Within DFT-r2SCAN, an O vacancy near the interface of nitrided SiO2 on 4H-SiC(11-20) (0.6 Å into the amorphous SiO2 from interface 1, at a site bonded to 2 Si) (remark: one site in one model; the same calculation in HSE06 missed its lab check) is found to have an effective U for charge state +1 of -0.01 eV and an effective U for charge state 0 of 4.38 eV.